First-principles data

amorphous InGaZnO4, Ga atom (bonded to 4 O; 3.87 Å from the defect) at interstitial H (charge +1; as a hydroxyl; nearest metals Ga at 2.5 Å, In at 2.6 Å, In at 2.8 Å, Zn at 2.8 Å and Ga at 2.8 Å); DFT-r2SCAN (remark: not checked against measurements; a learned potential made the glass; without the cell's charged background, about 0.2 eV higher per unit of positive charge; with the core hole its sign may differ); Ga 1s XPS binding energy shift (initial-state approximation) referenced to the mean of all Ga sites in the defect-free film: -0.18 eV; initial-state Ga 1s core-level binding energy shift relative to the same atom in the defect-free structure: 0.18 eV